formula  theory  remark  result
asymmetric 48.9° grain boundary (1 -4 0)/(-10 -2 7) (Σ51) in bcc Ta  r2SCAN  a lower structure may exist; may depend on the cell's size  excess volume per unit interface area 0.25 angstrom; minimum Ta-Ta distance 2.61 angstrom
asymmetric 27.8° grain boundary (2 -8 7)/(-10 4 1) (Σ13) in L12 Al3Lu  r2SCAN  a lower structure may exist  excess volume per unit interface area 0.38 angstrom; minimum Al-Al distance 2.54 angstrom; nearest-neighbor Al-Lu distance (shortest) 2.80 angstrom; minimum Lu-Lu distance 3.15 angstrom
asymmetric 40.5° grain boundary (5 -14 3)/(-5 -13 6) (Σ23) in fluorite CoSi2  r2SCAN  a lower structure may exist; may depend on the cell's size  excess volume per unit interface area 0.21 angstrom; minimum Si-Si distance 2.30 angstrom; nearest-neighbor Si-Co distance (shortest) 2.16 angstrom; minimum Co-Co distance 2.54 angstrom
the asymmetric 38.8° grain boundary (-8 -11 10)/(16 -5 -2) (Σ95) in fcc Rh  r2SCAN  a lower structure may exist  excess volume per unit interface area 0.35 angstrom; minimum Rh-Rh distance 2.38 angstrom